At the r²SCAN+rVV10 level, the Hg_Cd defect (site 4 of 4) in Cd4MgS3Se2 (Cm) (sublattice concentration 1/16) shows a substitution energy E_sub of 1.15 eV. At the HSE06+D3(BJ) level, the Pb_Sb defect in Bi2Sb2S3 (R-3m) (sublattice concentration 1/8) shows a substitution energy E_sub of 0.79 eV. At the GGA-PBEsol level, P substituting for N (next to 2 Si and 2 Sn) in Sn3GeSi2N8 (R3m) (1 in 16) shows a substitution energy E_sub of 2.48 eV. According to GGA-PBEsol, the B_Si defect (site 1 of 2) in two-layer pseudowollastonite (CaSiO3) (C2/c) (sublattice concentration 1/6) has a substitution energy E_sub of 3.25 eV.